Crystal; Symmetry; Theory; Remark; Energy relative to the Pmma order [meV/atom]
monoclinic SiGe; C2/c; HSE06 hybrid DFT; doubtful: it includes the strain energy of another functional's geometry; -3.763